1. hexagonal TaNbN2 (space group P-6): PET-OMat-S (machine-learned potential) elastic constant C44 182.8 GPa
2. monoclinic Y2Al3BN6 (space group Cm), constrained to the In2Al3BN6 lattice: GLLB-SC (remark: doubtful) electron band mass 0.64 mₑ
3. cubic Ti2CoSi (space group F-43m): RPBE heat of formation -0.3 eV atom⁻¹
4. orthorhombic cobalt monoaluminide (space group Pmm2), Pm before optimization: LDA (remark: doubtful: it includes the strain energy of another functional's geometry) E − E(Pmm2) 0.23 meV per atom
5. cubic holmium monoarsenide (space group Fm-3m), (110) in-plane biaxial strain of +3%, no out-of-plane cell relaxation: revTPSS (remark: not the ground state) mean Fermi speed 1.290 10⁵ m/s, largest single-site spin moment (m_max) 3.726 Bohr magnetons
6. Re3MoO12 (space group Im-3m): PBEsol lowest q = 0 optical phonon frequency ν_opt (minus sign if imaginary) 51.75 cm^-1
7. cinnabar-type mercury(II) selenide: PBE+D4 electron band mass 1.02 mₑ; vs experiment: HgSe (zinc blende, F-43m): electron mass = 0.03 m_e
8. zincblende SiGe (space group F-43m), (001)-plane biaxial strain: +1.6%: PBEsol calculated lowest direct bandgap 1.303 eV
9. rhombohedral ZrTiS4 (space group R-3m): PET-MAD-S 1.6 (machine-learned potential) volume per atom 18 Å³ per atom
10. monoclinic TaCu (space group C2/m): PBE a 12.56 Å, unit cell dimension b 4.203 Å, length of lattice vector c 6.717 Å, theoretical density 13.06 g/cm^3, mean distance to the closest neighbouring atom 2.515 Å, cell angle beta (conventional cell) 118.7 degrees
11. tetragonal Cs2SrZnBr6 (space group I4/m): PBE (remark: doubtful) hole effective mass mh* harmonically averaged over directions 1.580 mₑ
12. beta-NiZn (space group Pm-3m), -1.2% uniaxial strain along [001]: PBE N(E) within ~0.2 eV of EF 0.591 states/eV per atom, mean Fermi speed 4.771 10⁵ m/s